Computed values

| compound | symmetry | system | theory | remark | result |
|---|---|---|---|---|---|
| Br1 C2 Y3 | P-3m1 | (0001)-plane biaxial strain: +1.5% | PET-OMat-S (machine-learned potential) | without LO-TO splitting | highest zone-center phonon 503 cm-1 |
| Cu2 O2 Pb1 | C2/c | (001)-plane biaxial strain: -0.75% | DFT-PBE | - | electron effective mass 0.42 m_e |